Calculated properties

MgZnO₂ (space group 26, Pmc2₁) with an Al concentration of 6.6×10²⁰ cm⁻³ on Mg sites (3.12% of them), ordered alloy, periodically repeated neutral dopants, lattice constants fixed at the undoped r2SCAN values, no SOC by TASK on r²SCAN geometries (remark: the same calculation in HSE06 missed its lab check) → Fermi level above the valence band edge 4.383 eV, rise of the absorption edge 0.610 eV, optical effective mass of the electrons 0.458 m_e, unscreened plasma energy 1.41 eV
the gas-phase protolysis Rh(CH2CHCH2)3 + PH3 → Rh(CH2CHCH2)2(PH2) + CH3CHCH2 by ωB97M-V//ωB97X-D3(BJ) (remark: this method missed its lab check on activation energies) → activation enthalpy at 298 K (from separated reactants, singlet path) 50.0 kJ/mol
a-Ga-Zn-O (cation ratio Ga:Zn = 1:1), Zn atom (neighbours O at 1.88, 1.89 and 1.90 Å; nearest metal Zn at 2.80 Å; 2.51 Å from the defect) at an O vacancy (charge +2; the missing O was bonded to 2 Ga and 1 Zn; nearest metals Zn at 2.5 Å, Ga at 2.9 Å, Ga at 2.9 Å, Zn at 2.9 Å and Ga at 3.1 Å) by HSE06 on r²SCAN geometries (remark: such values missed their lab check; a learned potential made the glass; includes a lasting rearrangement of the glass) → quadrupole coupling C_Q of ⁶⁷Zn 52.6 MHz, field-gradient asymmetry η 0.40
m-zirconium oxide, Y–Nb defect pair (Y_Zr–Nb_Zr), charge -1, spin 1/2, about C1 symmetry, nucleus: Zr with 7 O at 2.05 to 2.28 Å, 3.42 Å from the atom with the most spin by HSE (remark: not checked against measurements) → quadrupole coupling eQVzz/h of ⁹¹Zr -23.4 MHz, field-gradient asymmetry η 0.08
conversion of CH* + O* to OH* + C* on the Rh(100) slab by RPBE//rev-vdW-DF2 (remark: not checked against measurements) → reaction energy (each species adsorbed separately) -0.28 eV
clean Al(111) surface, band of the Al-O stretch of O bonded to Al and Mo (mixed with the antisymmetric Al-O stretch of O bonded to three Al; one mode per cell) at the reacting site after the step MoO2Cl2 → MoOCl2* + O*, supercell cross-section 1.1 nm² by r²SCAN+rVV10 (remark: such values missed their lab check in r2SCAN+rVV10; the product may have lower forms) → harmonic wavenumber 641 cm-1
amorphous Ga2O3, Ga atom (with a share of the trapped electrons; neighbours O at 1.85, 1.89 and 1.92 Å; nearest metal Ga at 2.41 Å; 5.18 Å from the defect) at interstitial H (charge -1; as a hydroxyl; nearest metals Ga at 2.4 Å, Ga at 2.6 Å, Ga at 2.8 Å, Ga at 2.8 Å and Ga at 2.9 Å) by HSE06 on r²SCAN geometries (remark: such values missed their lab check; a learned potential made the glass; metals trap two of the electrons) → quadrupole coupling C_Q of ⁷¹Ga -22.7 MHz, field-gradient asymmetry η 0.78
ordered In₀.₅Ga₀.₅As, knocked-on arsenic atom, CuAu-ordered ZB, first shell 2 Ga and 2 In, 144 atoms per supercell, 0 K, recoil direction roughly 3° from [111], 70° off the closest bond, b = 2.2 Å from the As atom 3.3 Å downstream by r²SCAN molecular dynamics (remark: not checked against measurements; from the kinematics of one head-on collision with a free atom) → minimum H ion energy to give the threshold recoil (for any lasting damage) 182 eV, minimum He ion energy to give the threshold recoil (for any lasting damage) 49.4 eV, minimum B ion energy to give the threshold recoil (for any lasting damage) 21.6 eV, minimum F ion energy to give the threshold recoil (for any lasting damage) 14.7 eV, minimum Ar ion energy to give the threshold recoil (for any lasting damage) 10.5 eV, minimum As ion energy to give the threshold recoil (for any lasting damage) 9.52 eV
CH₃OH on Ir(111) in the presence of preadsorbed Cp (1.9 × 10¹⁴ cm⁻²), cell cross-section 1.61 nm^2 by rev-vdW-DF2 (remark: this method missed its lab check on clean surfaces; the layer has a lower arrangement that the search missed; the clean surface's cell may differ in width; it binds differently on the clean surface) → change in adsorption energy from the clean surface (positive if weaker) 0.15 eV
alpha-quartz silicon dioxide, Li–Mg defect pair (Liᵢ–Mg_Si), charge 0, spin 1/2, about C1 symmetry, nucleus: O with 1 Si at 1.67 Å and 1 Mg at 1.99 Å, with the most spin by HSE → isotropic ¹⁷O hyperfine coupling a -43.3 MHz, axial ¹⁷O hyperfine coupling b (A∥ = a + 2b) -132 MHz, quadrupole coupling eQVzz/h of ¹⁷O -15.1 MHz, field-gradient asymmetry η 0.44, net spin on the atom (in its Voronoi cell) 0.884 electrons, net s spin on the atom (in its PAW sphere) 0.012 electrons
clean TiN(100) surface, ordered monolayer of the thiol C11H22S (R-SH → RS* + ½ H2, R = undec-10-enyl) by rev-vdW-DF2 (remark: this kind of calculation missed its lab check) → packing density with the lowest energy per molecule (out of 3.2, 3.74 and 4.48) 3.20 molecules/nm²
ordered Mg₀.₅Zn₀.₅O in Pmc2₁, Nb-for-Mg substitution (Nb_Mg), alloy with ordered site occupancies by HSE (remark: a less sure level) → emission width at 300 K (hole capture at charge +2) 0.77 eV
5-atom Al cluster on the hydroxylated m-HfO₂ (1̄11) surface, with terminal and bridging OH coverages of 2.3 and 2.3 nm⁻², most stable structure located, not reacted with the substrate by rev-vdW-DF2 (remark: the same calculation in r2SCAN+rVV10 missed its lab check) → binding energy per atom against isolated adatoms (positive if bound) 0.35 eV, energy to detach one atom as an isolated adatom 0.52 eV, energy per atom relative to the bulk metal 0.86 eV, binding energy per atom against free atoms (positive if bound) 2.49 eV
reaction RuOF₄(g) + SiH₂Cl₂(g) → RuO(SiHCl₂)F₃(g) + HF(g) by transition-state theory with Eckart tunneling on PW6B95-D3(BJ)//ωB97X-D3(BJ) (remark: not checked against measurements) → log10 of the rate constant in cm³ molecule⁻¹ s⁻¹ (100 °C, high-pressure limit) -31.9, log10 of the rate constant in cm³ molecule⁻¹ s⁻¹ (200 °C, high-pressure limit) -28.3, log10 of the rate constant in cm³ molecule⁻¹ s⁻¹ (300 °C, high-pressure limit) -25.9, log10 of the rate constant in cm³ molecule⁻¹ s⁻¹ (400 °C, high-pressure limit) -24.2
beta-trisilicon tetranitride, H–Si defect pair (Hᵢ–Si_N), nitrogen site having 3 silicon neighbours, mean distance 1.74 Å, excess of spin-up over spin-down worth 0 μB at charge +2 and 1 μB at charge +1, charge +2 relaxed to a metastable form by HSE (remark: one charge is never the lowest (negative U); the pair isn't bound at some charges; such values missed their lab check) → emission width at 0 K (electron capture at charge +2) 0.65 eV
initially bare 4H-SiC(11-20), after adsorbing 3.7 HF per nm², 1.07 nm² cell by r²SCAN+rVV10 (remark: this method missed its lab check on level shifts) → shift of the vacuum level from the unmodified surface (against the potential deep in the slab) 0.12 eV